When the reaction Si-CH3 + H2 → Si-H + CH4 of one molecule with one Si-CH3 bond in amorphous porous organosilicate (SiCOH) with a 2:3 molar ratio of methyl groups to silicon (Si27C18O45H54 structural model) (transition-state geometry for breaking one typical 1.83 Å bond joining the target Si (neighbors: 3 O, 1 C) to the leaving C (neighbors: 3 H, 1 Si, angles to this bond 110°, 110° and 112°)) is calculated with r2SCAN+rVV10 (remark: the glass is a bond-switching model; other bonds change too), the Bader charge on Si at the site of attack is 3.20 e, the Bader effective charge of the departing C atom is -0.52 e, the Bader charge of the molecule's attacking hydrogen is -0.50 e and the AIM charge on the hydrogen atom being transferred is 0.10 e.

When the reaction Si-H + H2O → Si-OH + H2 of one molecule with one Si-H bond in non-crystalline SiCN hydrogenated to 21 at.% H (cell formula Si46N32C26H28) (at one 1.48 Å bond picked as typical, with the attacked Si bonded to 1 H, 1 N and 2 C, and the leaving H to 1 Si, in the product) is calculated with r2SCAN+rVV10 (remark: the glass is a bond-switching model), the Bader charge on Si at the site of attack is 2.95 e and the net Bader charge on the reacting molecule's O is -1.50 e.

We ran r2SCAN+rVV10 on the reaction Si-N + H2 → Si-H + H-N of one molecule with one Si-N bond in amorphous Si44N62H26 (a model of SiN:H at 20 at.% H concentration) (pre-reaction complex at one 1.88 Å bond chosen for its low TS energy, attacked Si coordinated by 4 N, leaving N by 3 Si at 119° and 129° to that bond) (remark: the glass is a bond-switching model) and found that its Bader charge on Si at the site of attack is 3.06 e, its Bader effective charge of the departing N atom is -2.29 e, its Bader charge of the molecule's attacking hydrogen is -0.04 e and its AIM charge on the hydrogen atom being transferred is 0.01 e.

When the reaction Si-CH3 + H2O → Si-OH + CH4 of one molecule with one Si-CH3 bond in a-SiC:H (42 at.% H, Si40C44H60) (at one 1.89 Å bond picked for a low product, with the attacked Si bonded to 3 C and 1 Si, and the leaving C to 3 H and 1 Si at angles of 107°, 107° and 119° to the bond, before the molecule comes) is calculated with r2SCAN+rVV10 (remark: the glass is a bond-switching model), the Bader charge on Si at the site of attack is 2.02 e and the Bader effective charge of the departing C atom is -0.74 e.

We ran r2SCAN+rVV10 on the reaction Si-N + H2 → Si-H + H-N of one molecule with one Si-N bond in hydrogenated silicon-rich silicon nitride (SRN, a-SiN:H, H atomic fraction 13%) represented by Si52N56H16 (at one 1.79 Å bond picked for a low product, with the attacked Si bonded to 3 N and 1 Si, and the leaving N to 3 Si at angles of 111° and 128° to the bond, before the molecule comes) (remark: the glass is a bond-switching model) and found that its Bader charge on Si at the site of attack is 1.93 e and its Bader effective charge of the departing N atom is -2.28 e.

We ran r2SCAN+rVV10 on the reaction Si-N + H2S → Si-SH + H-N of one molecule with one Si-N bond in Si3N4 in non-crystalline form (TS structure for a 1.65 Å scissile bond chosen as representative, where the attacked silicon has 4 N ligands and the leaving nitrogen binds 2 Si at 129° to the bond) (remark: a learned potential made the glass; other bonds change too; the highest of 2 saddles; the attacked bond doesn't fully break; the search may have missed a lower form) and found that its Bader charge on Si at the site of attack is 3.12 e, its Bader effective charge of the departing N atom is -2.20 e, its net Bader charge on the reacting molecule's S is -0.25 e and its AIM charge on the hydrogen atom being transferred is -0.01 e.

When the reaction Si-N + H2 → Si-H + H-N of one molecule with one Si-N bond in Si2N2O in non-crystalline form (at one 1.73 Å bond picked as typical, with the attacked Si bonded to 1 O and 3 N, and the leaving N to 3 Si at angles of 86° and 119° to the bond, with the molecule beside it, before it reacts) is calculated with r2SCAN+rVV10 (remark: a learned potential made the glass), the Bader charge on Si at the site of attack is 3.12 e, the Bader effective charge of the departing N atom is -2.32 e, the Bader charge of the molecule's attacking hydrogen is -0.10 e and the AIM charge on the hydrogen atom being transferred is 0.05 e.

When the reaction Si-N + H2O → Si-OH + H-N of one molecule with one Si-N bond in non-crystalline SiCN hydrogenated to 39 at.% H (cell formula Si36N22C28H54) (at one 1.77 Å bond picked as typical, with the attacked Si bonded to 1 N and 3 C, and the leaving N to 3 Si at angles of 113° and 119° to the bond, in the product) is calculated with r2SCAN+rVV10 (remark: the glass is a bond-switching model), the Bader charge on Si at the site of attack is 2.88 e, the Bader effective charge of the departing N atom is -1.95 e, the net Bader charge on the reacting molecule's O is -1.51 e and the AIM charge on the hydrogen atom being transferred is 0.42 e.

When the reaction Si-F + HBr → Si-Br + HF of one molecule with one Si-F bond in FSG dielectric (SiOF) with [F] = 7 at.% (Si36F8O68) (at one 1.58 Å bond picked as typical, with the attacked Si bonded to F at 1.58, O at 1.60, O at 1.62 and O at 1.62 Å, and the leaving F to 1 Si, before the molecule comes) is calculated with r2SCAN+rVV10 (remark: the glass is a bond-switching model), the Bader charge on Si at the site of attack is 3.28 e and the Bader effective charge of the departing F atom is -0.84 e.

When the reaction Si-C + HCl → Si-Cl + H-C of one molecule with one Si-C bond in organosilicate glass (SiCOH) with CH2 as a quarter of its bridges (modelled as Si32C16O48H32) (at one 1.85 Å bond picked as typical, with the attacked Si bonded to 2 O and 2 C, and the leaving C to 2 H and 2 Si at angles of 110°, 110° and 111° to the bond, before the molecule comes) is calculated with r2SCAN+rVV10 (remark: the glass is a bond-switching model), the Bader charge on Si at the site of attack is 3.03 e and the Bader effective charge of the departing C atom is -1.45 e.

When the reaction Si-CH3 + H2O → Si-OH + CH4 of one molecule with one Si-CH3 bond in organosilicate glass (SiCOH) with one methyl group to each Si (modelled as Si22C22O33H66) (at one 1.84 Å bond picked as typical, with the attacked Si bonded to 3 O and 1 C, and the leaving C to 3 H and 1 Si at angles of 109°, 112° and 112° to the bond, with the molecule beside it, before it reacts) is calculated with r2SCAN+rVV10 (remark: the glass is a bond-switching model), the Bader charge on Si at the site of attack is 3.15 e, the Bader effective charge of the departing C atom is -0.79 e, the net Bader charge on the reacting molecule's O is -1.28 e and the AIM charge on the hydrogen atom being transferred is 0.63 e.

When the reaction Si-O + H2O → Si-OH + H-O of one molecule with one Si-O bond in MgSiO3 in non-crystalline form (before the reactant molecule is introduced, at a 1.62 Å bond chosen as representative, target Si bound to 4 O, leaving-group O shared by 2 Si with a bridging angle of 122°) is calculated with r2SCAN+rVV10 (remark: a learned potential made the glass), the Bader charge on Si at the site of attack is 3.22 e and the Bader effective charge of the departing O atom is -1.64 e.

We ran r2SCAN+rVV10 on the reaction Si-O + NH3 → Si-NH2 + H-O of one molecule with one Si-O bond in phosphosilicate glass with one P to eight Si (modelled as Si32P4O74) (at one 1.6 Å bond picked as typical, with the attacked Si bonded to 4 O, and the leaving O to 2 Si at an angle of 161° to the bond, at the transition state) (remark: the glass is a bond-switching model; the attacked bond doesn't fully break) and found that its Bader charge on Si at the site of attack is 3.23 e, its Bader effective charge of the departing O atom is -1.52 e, its net Bader charge on the reacting molecule's N is -1.52 e and its AIM charge on the hydrogen atom being transferred is 0.57 e.

When the reaction Si-O + HCl → Si-Cl + H-O of one molecule with one Si-O bond in SiO2 in non-crystalline form (product structure from scission of a representative 1.61 Å bond in a 158° Si–O–Si bridge, target Si originally bound to 4 O, departing O to 2 Si) is calculated with r2SCAN+rVV10 (remark: a learned potential made the glass), the Bader charge on Si at the site of attack is 3.19 e, the Bader effective charge of the departing O atom is -1.45 e, the net Bader charge on the reacting molecule's Cl is -0.76 e and the AIM charge on the hydrogen atom being transferred is 0.65 e.

When the reaction Si-OH + NH3 → Si-NH2 + H2O of one molecule with one Si-OH bond in amorphous SiO2 network averaging 1/6 OH group per Si atom (model stoichiometry Si36O75H6) (at one 1.61 Å bond picked for a low transition state, with the attacked Si bonded to 4 O, and the leaving O to 1 H and 1 Si at an angle of 131° to the bond, at the transition state) is calculated with r2SCAN+rVV10 (remark: the glass is a bond-switching model; other bonds change too; the highest of 2 saddles), the Bader charge on Si at the site of attack is 3.22 e, the Bader effective charge of the departing O atom is -1.36 e, the net Bader charge on the reacting molecule's N is -1.58 e and the AIM charge on the hydrogen atom being transferred is 0.59 e.

We ran r2SCAN+rVV10 on the reaction Si-H + HF → Si-F + H2 of one molecule with one Si-H bond in amorphous hydrogenated silicon with 10 at.% hydrogen content (simulated as H12Si108) (at one 1.5 Å bond picked for a low product, with the attacked Si bonded to 1 H and 3 Si, and the leaving H to 1 Si, before the molecule comes) (remark: a learned potential made the glass) and found that its Bader charge on Si at the site of attack is 0.93 e and its Bader effective charge of the departing H atom is -0.64 e.

When the reaction Si-CH3 + HF → Si-F + CH4 of one molecule with one Si-CH3 bond in organosilicate glass (SiCOH) with CH3/Si = 1/3 (Si30C10O55H30 model) (for a single bond of 1.84 Å chosen as representative, the attacked Si having 3 O and 1 C nearest neighbours and the leaving C having 3 H and 1 Si at 111°, 111° and 111° to the bond, before the molecule is introduced) is calculated with r2SCAN+rVV10 (remark: the glass is a bond-switching model), the Bader charge on Si at the site of attack is 3.16 e and the Bader effective charge of the departing C atom is -0.71 e.

We ran r2SCAN+rVV10 on the reaction Si-O + H2O → Si-OH + H-O of one molecule with one Si-O bond in amorphous Si40O70 (SiOₓ, x = 1.75) (reaction product at one 1.63 Å bond chosen for a low-energy saddle point, where the attacked Si had 4 O neighbours and the leaving O had 2 Si, its other bond lying at 137° to this one) (remark: the glass is a bond-switching model) and found that its Bader charge on Si at the site of attack is 3.26 e, its Bader effective charge of the departing O atom is -1.45 e, its net Bader charge on the reacting molecule's O is -1.46 e and its AIM charge on the hydrogen atom being transferred is 0.65 e.

We ran r2SCAN+rVV10 on the reaction Si-N + HF → Si-F + H-N of one molecule with one Si-N bond in Hf2Si2O5N2 in non-crystalline form (at one 1.71 Å bond picked for a low transition state, with the attacked Si bonded to 1 O and 3 N, and the leaving N to 1 Si and 2 Hf at angles of 122° and 130° to the bond, in the product) (remark: a learned potential made the glass; the molecule splits at another bond first; the attacked bond doesn't fully break) and found that its Bader charge on Si at the site of attack is 3.20 e, its Bader effective charge of the departing N atom is -1.68 e, its net Bader charge on the reacting molecule's F is -0.87 e and its AIM charge on the hydrogen atom being transferred is 0.40 e.

We ran r2SCAN+rVV10 on the reaction Si-C + H2 → Si-H + H-C of one molecule with one Si-C bond in amorphous SiOCN (hydrogen content 11 at.%, cell composition Si40O40N18C10H14) (at one 1.98 Å bond picked for a low transition state, with the attacked Si bonded to 2 O, 1 N and 1 C, and the leaving C to 2 H and 2 Si at angles of 97°, 109° and 140° to the bond, with the molecule beside it, before it reacts) (remark: the glass is a bond-switching model) and found that its Bader charge on Si at the site of attack is 3.04 e, its Bader effective charge of the departing C atom is -1.33 e, its Bader charge of the molecule's attacking hydrogen is 0.03 e and its AIM charge on the hydrogen atom being transferred is -0.02 e.

We ran r2SCAN+rVV10 on the reaction Si-C + HF → Si-F + H-C of one molecule with one Si-C bond in amorphous silicon oxycarbide with 9% C and no H (modelled as Si42C10O64) (at one 1.89 Å bond picked as typical, with the attacked Si bonded to 2 O and 2 C, and the leaving C to 4 Si at angles of 84°, 103° and 112° to the bond, with the molecule beside it, before it reacts) (remark: the glass is a bond-switching model) and found that its Bader charge on Si at the site of attack is 3.02 e, its Bader effective charge of the departing C atom is -2.69 e, its net Bader charge on the reacting molecule's F is -0.78 e and its AIM charge on the hydrogen atom being transferred is 0.74 e.

We ran r2SCAN+rVV10 on the reaction Si-Si + HF → Si-F + H-Si of one molecule with one Si-Si bond in amorphous SiOₓ with x = 1.5 (modelled as Si44O66) (at one 2.37 Å bond picked for a low product, with the attacked Si bonded to 3 O and 1 Si, and the leaving Si to 2 O and 2 Si at angles of 99°, 109° and 117° to the bond, with the molecule beside it, before it reacts) (remark: the glass is a bond-switching model) and found that its Bader charge on Si at the site of attack is 2.21 e, its Bader effective charge of the departing Si atom is 1.97 e, its net Bader charge on the reacting molecule's F is -0.81 e and its AIM charge on the hydrogen atom being transferred is 0.76 e.

We ran r2SCAN+rVV10 on the reaction Si-N + H2 → Si-H + H-N of one molecule with one Si-N bond in amorphous SiBCN with 8% H (modelled as Si28B24N54C8H10) (at one 1.74 Å bond picked as typical, with the attacked Si bonded to 4 N, and the leaving N to 1 B and 2 Si at angles of 116° and 121° to the bond, with the molecule beside it, before it reacts) (remark: the glass is a bond-switching model; other bonds change too) and found that its Bader charge on Si at the site of attack is 3.11 e, its Bader effective charge of the departing N atom is -2.31 e, its Bader charge of the molecule's attacking hydrogen is -0.07 e and its AIM charge on the hydrogen atom being transferred is 0.05 e.